Computed values

orthorhombic RbGeBr3 (space group Pna2_1) | r2SCAN+rVV10 | density 3.90 g/cc | E_compound − E_competing phases -5 meV/atom | crystal binding energy relative to isolated atoms 3.05 eV atom⁻¹